Within r2SCAN, a B–N defect pair (B(Ga)–Nᵢ) in alpha-GaN (charge -1, Cs symmetry, local vibrational mode: the 10th highest of 10, in a phonon gap) (remark: its lab check passed, but had no case like this) is found to have an isotope shift of the harmonic wavenumber (¹⁰B in place of ¹¹B at the defect's B) of 1.0 cm-1 and an isotope shift of the harmonic wavenumber (¹⁵N in place of ¹⁴N at the defect's N) of -1.8 cm-1.
Within PBE0-D3(BJ)//ωB97X-D3(BJ), the homogeneous gas-phase protolytic reaction between Al(CH₃O)(CH₃)Cl and CH₃OH producing Al(CH₃O)₂Cl and CH₄ is found to have a reaction enthalpy at 298 K of -115.2 kJ/mol.
Within PBEsol on HSE06 geometries, Hf on Al's site next to interstitial N in wurtzite AlN (P63mc) (charge +1, spin 1/2, about C1 symmetry, nucleus: Hf with 6 N at 2.02 to 2.68 Å, part of the defect, 2.05 Å from the atom with the most spin) (remark: the isotropic part lacks core polarization) is found to have an isotropic ¹⁷⁷Hf hyperfine coupling a of -13.4 MHz and an axial ¹⁷⁷Hf hyperfine coupling b (A∥ = a + 2b) of 2.14 MHz.
Within harmonic transition-state theory on r²SCAN+rVV10//rev-vdW-DF2, SiI₃(ads) → SiI₂(ads) + I(ads) on hexagonal MoSi₂(101̄1) (Si termination) (remark: the same calculation in rev-vdW-DF2 missed its lab check on barriers; the surface itself rearranges; further bonds break past the saddle) is found to have a log10 of the backward rate constant in s⁻¹ (300 °C, per site at unit coverages) of 4.8.
The band of the O-H stretch of hydrogen-bonded OH bonded to two Hf (2 modes per cell) at the reacting site before the step O-H* + Si(nPr)Cl3 → O-Si(nPr)Cl2* + HCl on hydroxylated m-HfO₂(1̄11) with 2.3 terminal and 2.3 bridging OH groups per nm² (1.3 nm² supercell) was studied in PBEsol (remark: not checked against measurements; rough, from few k-points), where its infrared intensity (per cell, summed over both in-plane directions) equals 5000 km/mol.
Within r²SCAN molecular dynamics, the recoil ejection of TiCl from the surface of initially adsorbate-free TiN(100) slab with Cl added at an areal density of 1.4 nm⁻² (T = 0 K, supercell area 0.71 nm², one trajectory following a 8.739 eV outward normal recoil of the whole TiCl species, with its Ti atom 2.35 Å deeper than the topmost atom and 5 Ti–N bonds to the surface) is found to have a largest displacement in the slab (as the TiCl comes clear) of 0.11 Å.
The reaction OH* + N2H4 → NHNH2* + H2O (surface group's replacement) on anatase TiO₂(001) ALD starting surface with 4.7 terminal hydroxyls (OH) per nm² (surface cell area 1.28 nm²) was studied in r²SCAN+rVV10, where its zero-point correction to the activation barrier (from the adsorbed state) equals -0.13 eV, its zero-point correction to the transition-state energy (relative to the separated reactants) equals 0.00 eV, its zero-point correction to the adsorption energy before reaction equals 0.13 eV and its zero-point correction to the reaction energy (from the separated reactants to the separated products) equals -0.04 eV.
a vacant oxygen site near the boundary between (112̄0)-oriented ZnO and its amorphous Al₂O₃ overlayer (a-Al₂O₃ side, 2.1 Å from interface 1, site with 3 Al nearest neighbors) was studied in TASK (remark: one site in one model; one charge is only metastable; not converged with the cell's size; a charge may be bound only by the small cell; a lower structure may be missing; the same calculation in HSE06 missed its lab check), where its transition level above valence band of ZnO (+2/+1) equals 4.03 eV.
An O atom (bonded to 3 In and 1 Zn at 2.04 to 2.21 Å) in amorphous phase of In-Ga-Zn-O with 5:1:3 cation stoichiometry (quenched structure 6, no defects) was studied in LAK on r²SCAN geometries (remark: such values missed their lab check; a learned potential made the glass), where its quadrupole coupling C_Q of ¹⁷O equals 1.77 MHz.
Within HSE06 (partly with r²SCAN force constants) + T-matrix, Te on C's site in C (Fd-3m) (charge +1, 1 unpaired electron) (remark: not checked against measurements; leaves out scattering by the defect's spin or reorientation; from a small supercell, whose images affect the defect strongly) is found to have a lowest resonant phonon-scattering frequency (sharp or broad, from the scattering phase shifts) of 3.8 THz.
Within ωB97M-V//ωB97X-D3(BJ), the gas-phase reaction between OsO₄ and BCl₃ yielding the addition product OsO₃(BCl₂O)Cl (remark: not checked against measurements) is found to have a reaction enthalpy at 298 K of 27.1 kJ/mol, a Gibbs energy of reaction at 100 °C and 1 bar of 80.3 kJ/mol, a Gibbs energy of reaction at 200 °C and 1 bar of 95.6 kJ/mol, a Gibbs energy of reaction at 300 °C and 1 bar of 110.9 kJ/mol and a Gibbs energy of reaction at 400 °C and 1 bar of 126.1 kJ/mol.
The band of the Si-H stretch of SiH bonded to Ge and two Si (one mode per cell) at the reacting site after the step GeH4(g) → GeH3* + H* (at two bonded surface atoms (bare Ge and bare Ge)) on (110)-oriented silicon with hydrogen surface termination outside the reaction site (1.3 nm² supercell) was studied in PBEsol (remark: the product may have lower forms), where its mean length of the stretching bonds equals 1.509 Å.
Within PBEsol ΔSCF on r²SCAN+rVV10 geometries, a C atom (bonded to 3 C) of intact adsorbed Pt(MeCp)Me3 on amorphous InGaZnO₄ bearing 6.9 OH groups per square nanometer (surface coverage 0.86 nm⁻²) (remark: not checked against measurements; one small patch, and a learned potential made the glass; the surface is metastable, as it has a lower form; partly dissociated, with a bond stretched by over 18%; a bond of the surface opens) is found to have a core-level C 1s binding-energy shift (relative to C bonded to 3 C and Pt in gaseous Pt(MeCp)Me3) of -1.71 eV.
Within r²SCAN (VASP), Pd on Al's site at the coherent twin boundary on (111) in Al₃Sc (Pm3̄m, No. 221) (mirror-type twin boundary, with respect to the same species on its bulk site) (remark: not checked against measurements) is found to have a site energy (0.0 Å from the fault's middle, beside 8 Al and 4 Sc) of -0.129 eV, a site energy (2.3 Å from the fault's middle, beside 8 Al and 4 Sc) of 0.090 eV and a site energy (4.7 Å from the fault's middle, beside 8 Al and 4 Sc) of 0.000 eV.
diffusion of the pair of substitutional Ti and a vacancy on Ni sites along the Σ5 (210)[001] symmetric tilt grain boundary in CsCl-type NiAl was studied in r2SCAN (remark: not checked against measurements; the defect's lowest form includes an antisite, and might come apart), where its segregation energy from the same defect in bulk NiAl (negative if bound) equals -1.46 eV.
The recoil ejection of ZrF from the surface of fluorinated monoclinic ZrO2(001), with 7.5 bridging F per nm² (kick along the outward normal to the group ZrF as a whole with ligands that it shared with its neighbours, which has 4 Zr-O, 1 Zr-F and 1 F-Zr bonds to the surface and whose Zr lies 1.14 Å below the highest atom, 1.07 nm² cell at 0 K, one trajectory after a recoil of 12.28 eV, the departing fragment being the kicked atoms with any ligands that hung on them, less any that have broken away) was studied in r²SCAN molecular dynamics (remark: may be off, as the trajectory didn't conserve energy well), where its rise of the departing fragment (at 13.1 fs) equals 0.58 Å, its rise of the departing fragment (at 24.33 fs) equals 1.02 Å, its rise of the departing fragment (at 39.8 fs) equals 1.54 Å, its rise of the departing fragment (at 56.89 fs) equals 2.02 Å, its rise of the departing fragment (at 79.88 fs) equals 2.51 Å and its rise of the departing fragment (at 111.5 fs) equals 3.03 Å.
O₃ adsorbed on Cl-precovered Ir(111) with 7.8 Cl atoms per nm² (1.03 nm² surface supercell) was studied in r²SCAN+rVV10//rev-vdW-DF2 (remark: the same calculation in rev-vdW-DF2 missed its lab check on clean surfaces; an adsorbed state may be short-lived; only a state on top of the layer, and a chemisorbed one may have been missed; it may split as it lands; the search may have missed a lower arrangement of the layer), where its adsorption energy (negative if bound) equals -0.27 eV.
Cleavage on the (100) plane of PtSi (Pnma) (MnP-type structure, axes b < a < c, cut between atomic planes 0.81 Å apart, with Si outermost on both sides) was studied in r2SCAN (remark: in r2SCAN the structure is unstable, or nearly so, even before it's strained), where its rigid separation energy (at a rigid opening of 1.05 Å) equals 2.285 J/m², its rigid separation energy (at a rigid opening of 1.4 Å) equals 2.835 J/m², its rigid separation energy (at a rigid opening of 1.9 Å) equals 3.240 J/m², its rigid separation energy (at a rigid opening of 2.6 Å) equals 3.484 J/m², its rigid separation energy (at a rigid opening of 3.6 Å) equals 3.581 J/m² and its rigid separation energy (rigidly separated, far apart) equals 3.623 J/m².
Within r2SCAN, P trapped at a vacancy in W (Pm3̄n, No. 223) (minimum-energy V_W site, P neighbors: 10 W) is found to have a vibrational energy ħω of P in the fixed host (lowest of three modes) of 17 meV, a vibrational energy ħω of P in the fixed host (middle of three modes) of 25 meV and a vibrational energy ħω of P in the fixed host (highest of three modes) of 48 meV.
Co incorporated on the Hf sublattice (CoHf) in ordered Hf₀.₅Zr₀.₅O₂ (Pc, No. 7) (polar orthorhombic phase, Hf and Zr in alternate (001) planes, charge +1, spin 1, about C1 symmetry, nucleus: O with 2 Hf at 2.01 to 2.23 Å and 1 Zr at 2.16 Å, 4.01 Å from the atom with the most spin) was studied in HSE06 (remark: a lower, rearranged state exists; the ground state is unsure), where its principal ¹⁷O hyperfine value (smallest in size) equals -0.39 MHz, its principal ¹⁷O hyperfine value (middle in size) equals -0.46 MHz, its principal ¹⁷O hyperfine value (largest in size) equals -11.3 MHz and its core-polarization part of the isotropic ¹⁷O hyperfine coupling equals 2.90 MHz.
Within r²SCAN+rVV10, an isolated ZnO(101̄0) slab of 6 cation planes built from the P6_3mc wurtzite phase (2×1 cell, bare, 1 Mg_Zn per 34 Å² cell, dopants in the outermost cation layer) (remark: not checked against measurements) is found to have a mean change on doping in the bond vectors of cation layer 1 (counted from the face near the dopants) of 0.03 Å, a mean change on doping in the bond vectors of cation layer 2 (counted from the face near the dopants) of 0.01 Å, a mean change on doping in the bond vectors of cation layer 3 (counted from the face near the dopants) of 0.01 Å, a mean change on doping in the bond vectors of cation layer 4 (counted from the face near the dopants) of 0.00 Å, a mean change on doping in the bond vectors of cation layer 5 (counted from the face near the dopants) of 0.00 Å and a mean change on doping in the bond vectors of cation layer 6 (counted from the face near the dopants) of 0.00 Å.
A Ga atom (bonded to 4 O; 3.26 Å from the defect) at interstitial H (charge +1; as a hydroxyl; nearest metals Ga at 2.5 Å, Zn at 2.6 Å, Ga at 3.2 Å, Zn at 3.3 Å and Ga at 3.3 Å) in amorphous Ga-Zn oxide (Ga:Zn = 2:1) was studied in HSE06 on r²SCAN geometries (remark: such values missed their lab check; a learned potential made the glass; includes a lasting rearrangement of the glass), where its quadrupole coupling C_Q of ⁷¹Ga equals -16.2 MHz.
The reaction Al-O-H* + Sn(NMe2)4 → Al-O-Sn(NMe2)3* + HNMe2 (next cycle's ligand exchange; following O-H* + AlMe3 → O-AlMe2* + CH4 and then O-AlMe2* + H2O → O-AlMe(OH)* + CH4 and then O-AlMe(OH)* + H2O → O-Al(OH)2* + CH4; the grafted Al is bonded to one O and one OH of the surface) on (101) face of α-cristobalite (SiO₂) bearing 4.9 single silanols (≡Si–OH) per square nanometre (1.63 nm² surface cell) was studied in r²SCAN+rVV10 (remark: the starting surface has a lower form; charges from the smooth valence density), where its Bader charge of the reacting O atom at the transition state equals -1.43 e, its Bader charge of the reacting H atom at the transition state equals 0.56 e, its Bader charge of the reacting Sn atom at the transition state equals 2.12 e and its Bader charge of the reacting N atom at the transition state equals -1.26 e.
Within r²SCAN on r²SCAN+rVV10 geometries, an O atom (in CH3O; bonded to C, and to Ta of the surface) of reacted SiMe3(OMe) (split into C3H9Si (on N) and CH3O (on Ta)) on TaN(100) (cubic, clean, distorted) (surface coverage 0.65 nm⁻²) (remark: the thin slab distorts; the surface is metastable, as it has a lower form; other products may be lower) is found to have a Bader charge of O (ground state) of -1.20 e, a Bader charge of O (with the core hole, counting its charge) of -0.73 e and an adsorbate's gain of Bader electrons with the core hole (which overstates the charge transfer) of 0.41.